DFT results

crystal	case	functional	remark	result
gaseous GeCl(OH)	name: chloro(hydroxo)germanium	ωB97X-D3(BJ)	-	zero point energy (ZPE) 0.405 eV
AlHCl2(ads) → AlCl2(ads) + H(ads) on the Ir(111) surface	-	rev-vdW-DF2	this method missed its lab check; a bond is so stretched that an adsorbate may be little more than its pieces	forward barrier E_a,fwd, referenced to the adsorbed reactant 0.17 eV
homogeneous gas-phase protolytic reaction between BBr3 and HCl producing BBr2Cl and HBr	-	ωB97M-V//ωB97X-D3(BJ)	this method missed its lab check on activation energies	H(TS) − H(separated reactants) at 298 K on the singlet (S = 0) surface 83.0 kJ mol⁻¹
gas-phase EI fragmentation ZrCl3Br + e⁻ → [ZrCl2Br]⁺ + Cl + 2e⁻	-	r2SCAN-D4//ωB97X-D3(BJ)	not checked against measurements	thermochemical threshold at 0 K 12.65 eV
CoSi(100) slab with one Hf atom substituted at the Si site 0.6 Å below its Co/Si-terminated surface	-	RPBE on rescaled rev-vdW-DF2 geometries	the same calculation in rev-vdW-DF2 missed its lab check on pure metals	segregation energy E_seg with respect to the same type of site at a depth of 4.4 Å (negative if this site is favoured) -0.78 eV
NO* on Al/Ir-terminated IrAl(110)	-	rev-vdW-DF2	-	ΔZPE_ads 0.08 eV; sum of net atomic Bader charges over the adsorbate -0.27 e; adsorption-induced work function change at a coverage of one adsorbate per 1.02 nm² -0.18 eV; ω_max of the adsorbate (harmonic) 1806 cm⁻¹
amorphous InGaZnO4 with a low mass density of 4.75 g cm⁻³	O atom (of a hydroxyl; neighbours In at 2.20 Å (which has 4 O), In at 2.25 Å (5 O), In at 2.34 Å (6 O); H at 0.972 Å; 0.97 Å from the defect) at interstitial H (charge +1; as a hydroxyl; nearest metals In at 2.5 Å, In at 2.6 Å, In at 2.7 Å, Zn at 2.9 Å and Ga at 3.2 Å)	LAK ΔSCF on r2SCAN geometries	a learned potential made the glass; without the cell's charged background, about 0.2 eV higher per unit of positive charge	O 1s core-level binding energy shift relative to the O average in the defect-free film 2.38 eV
the gas-phase reaction ZnMe(OEt) → ZnHMe + MeCHO	-	transition-state theory on ωB97M-V//PBE0-D3(BJ)	not checked against measurements	log10 of the high-pressure-limit unimolecular rate constant k∞ in s⁻¹ at 200 °C -2.9; log10 of the high-pressure-limit unimolecular rate constant k∞ in s⁻¹ at 300 °C 0.0; log10 of the high-pressure-limit unimolecular rate constant k∞ in s⁻¹ at 400 °C 2.0
pristine W(110)	reaction [CH3S]* + Mo(CO)6 → [CH3S]Mo(CO)5* + CO at a full inhibitor layer of methanethiol (bound by MeSH → CH3S* + ½ H2; 8.1 per nm²), 1.48 nm² supercell, gas pressure 10 Pa	transition-state theory on r2SCAN+rVV10	not checked against measurements; a higher saddle may lie on the way; a product has no bond to the surface, and might desorb; from a constrained structure, not a true saddle; with estimated vibrations	log10 of the reverse rate constant in s⁻¹ at 250 °C 0.1
oxygen vacancy (V_O) in amorphous indium gallium zinc oxide with In:Ga:Zn = 1:2:1	S6 (171-atom structural model)	DD-PBE0 + transition-state theory with r2SCAN prefactors	a learned potential made the glass; not checked against measurements	log₁₀(D / cm² s⁻¹) at 100 °C for E_F = E_CBM, including trapping at q = 0 -29.3; log₁₀(D / cm² s⁻¹) at 200 °C for E_F = E_CBM, including trapping at q = 0 -23.2; log₁₀(D / cm² s⁻¹) at 300 °C for E_F = E_CBM, including trapping at q = 0 -19.2; log₁₀(D / cm² s⁻¹) at 400 °C for E_F = E_CBM, including trapping at q = 0 -16.4
layered hexagonal (held flat) GaN with As on 8.33% of the anion sites	stress-free, Ga48N44As4 cell	r2SCAN	not checked against measurements	unit-cell parameter a 3.343 Å; c-axis length 5.075 Å
bis(1-dimethylamino-2-propoxo)copper adsorbed on bare Cu(111)	undissociated, 0.67 molecules/nm²	r2SCAN+rVV10	partly dissociated, with a bond stretched by over 18%	shortest Cu(ads)–Cu(surf) bond 2.47 Å; shortest adsorbate–surface N–Cu distance 2.27 Å; shortest adsorbate–surface O–Cu distance 1.98 Å; largest adsorption-induced change in Cu-N bond length 1.769 Å; largest adsorption-induced change in C-O bond length 0.031 Å; largest adsorption-induced change in Cu-O bond length 0.013 Å